| Crystal | Space group | System | Method | Remark | Single-atom spring constant k_max along the stiffest direction with all other atoms clamped [eV/Å²] | on-site force constant along the intermediate principal axis (all other atoms fixed) [eV/Å²] | Minimum principal value of the onsite force-constant tensor Φ_ii (all other atoms clamped) [eV/Å²] |
|---|---|---|---|---|---|---|---|
| diamond cubic Si | Fd-3m | Al on Si's site next to interstitial H, charge 0, Cs symmetry, atom: the defect's Al, with 1 H and 3 Si as neighbours | DFT (r2SCAN) | - | 13.9 | 13.7 | 7.48 |
| alpha-quartz SiO2 | P3221 | C on Si's site next to a vacancy of O, charge +2, C1 symmetry, atom: the defect's C, with 3 O as neighbours | DFT (r2SCAN) | further local modes may be missing | 76.0 | 71.4 | 22.7 |
| monoclinic HfO2 | - | defect pair of a N dopant on an O site and a N dopant on an O site (N_O–N_O), charge +3, at a 3-fold site of O, C1 symmetry, atom: the other of the defect's two N, with 1 N and 3 Hf as neighbours | DFT (r2SCAN) | - | 92.0 | 7.36 | 6.06 |
| bixbyite In2O3 | Ia-3 | C on O's site next to interstitial H, charge +1, C1 symmetry, atom: the defect's C, with 1 H, 1 O and 2 In as neighbours | DFT (r2SCAN) | - | 34.1 | 20.1 | 17.5 |
| 4H-SiC | P63mc | B on Si's site next to interstitial C, 4H polytype, charge -1, Cs symmetry, atom: the defect's C, with 1 B and 2 C as neighbours | DFT (r2SCAN) | - | 44.4 | 18.9 | 14.4 |
| β-Si3N4 | - | Si self-interstitial (Si_i), charge +1, S6 symmetry, atom: the defect's Si, with 6 N and 6 Si as neighbours | DFT (r2SCAN) | - | 4.50 | 4.43 | 1.24 |